{"compound": "short-circuited TiN(111)/Hf₀.₅Zr₀.₅O₂(001)/TiN(111) capacitor with a polar Pca2_1 film and Ti-terminated electrodes", "system": "8 cation planes thick, ordered alloy, rock-salt TiN strained to fit the film, abrupt single-domain model, polarization counted from cubic fluorite, polarized from bottom to top, with one added O atom between cation planes 1 and 2 from the bottom, one per 79 Å², neutral cell", "method": "r2SCAN+rVV10", "remark": "not checked against measurements; the film became distorted at an interface", "added-O formation energy with O₂ at 0 K as reference, no corrections [eV]": -2.72, "electrons transferred from defect to bottom-electrode atoms (Bader)": -0.02, "excess Bader electron count due to the defect, summed over the top electrode's own atoms": -0.04, "Bader charge of the added O [e]": -1.25}